First-principles data

According to r²SCAN, orthorhombic SnTi2Sc in Cmcm, no. 63 has a magnetic moment of 0.00 μB/atom. According to r²SCAN, Hf4GaC2 in P63/mmc has a magnetic moment of 0.00 μB/atom. At the r²SCAN level, hexagonal WSr3N3 in P63/m, no. 176 shows a magnetic moment of 0.00 μB/atom. According to r²SCAN, orthorhombic Cu2SiO3 in Cmc21, no. 36 has a magnetic moment of 0.00 μB/atom. At the r²SCAN level, the (01-12) surface of trigonal Ni2Fe7 in P-3m1, no. 164 shows a surface energy of 2.45 J/m2. At the rev-vdW-DF2 level, Ga2Se5 in C2/m shows a density of 5.08 g/cm³ and an energy above competing phases of 20 meV/atom. At the HSE06, on the structure from r²SCAN+U, of the electrons alone, at long wavelengths level, triclinic Fe3Li5As2O10 in P1, no. 1 shows a birefringence of 0.102 and a refractive index of 1.959. According to Boltzmann equation in PET-MAD, on a structure that the potential relaxed and DFT didn't, tetragonal SnBeP2 in I-42d, no. 122 (temperature: 300) has a share of the lattice thermal conductivity that is tunnelling between modes at 300 K by the Boltzmann equation in a learned potential of 0.00 %, a share of the heat-carrying phonons' scattering that is by four-phonon collisions at 300 K by the Boltzmann equation in a learned potential of 7.0 %, a free path beyond which half of the heat is carried at 300 K by the Boltzmann equation in a learned potential of 389.6 nm, a lattice thermal conductivity along a at 300 K by the Boltzmann equation in a learned potential of 34.39 W/(m K), a lattice thermal conductivity along b at 300 K by the Boltzmann equation in a learned potential of 34.39 W/(m K) and a lattice thermal conductivity along c at 300 K by the Boltzmann equation in a learned potential of 30.97 W/(m K). At the MPB, on r²SCAN+rVV10 with the gap of HSE06 level, rock salt MgS in Fm-3m, no. 225 shows a least pitch of two waveguides at 633 nm of 848 nm. According to r²SCAN, the (001) surface of FeAs2 in Pnnm (no spin) has a surface energy of 1.58 J/m2. According to HSE06, on the structure from r²SCAN+rVV10, freieslebenite PbAgSbS3 has an electronic permittivity in HSE06 of 9.17. At the r²SCAN level, monoclinic SrKBP2O8 in Cc, no. 9 shows a magnetic moment of 0.00 μB/atom.